Simulation summary

With GW (G0W0 from PBE), we obtain for SnSiC2 in I-42d a calculated band gap of 1.89 eV.
Calculations on orthorhombic Ga2AlAs3 in No. 20 with SevenNet-0 (machine-learned potential) yield a longitudinal speed of sound in a polycrystal of 4.663 km/s, a transverse speed of sound in a polycrystal of 2.508 km/s and an elastic Debye temperature of 290.2 K.
Calculations on CdZnC4N4S4 in I-4 (+2.4% uniaxial strain along [001]) with DFT (PBE) yield a calculated band gap of 3.82 eV.
Calculations on KVOS in Pmm2 with DFT (PBEsol) yield a calculated band gap of 0.00 eV.
With vdW-DF-cx, we obtain for hexagonal TiReSe4 in No. 187 a magnetic moment of 0.00 μB/atom.
With Stillinger-Weber (force field), we obtain for Hg5S3Se2 in R3m (remark: without LO-TO splitting) a highest zone-center phonon of 343 cm-1.
With MACE-MPA-0 (machine-learned potential), we obtain for tetragonal RbYTiO4 in No. 107 (remark: without LO-TO splitting) a highest zone-center phonon of 860 cm-1.
Calculations on VMoS5 in I4mm (at 4 GPa) with DFT (PBE) yield a density of states within about 0.2 eV of the Fermi level of 0.625 states/eV per atom.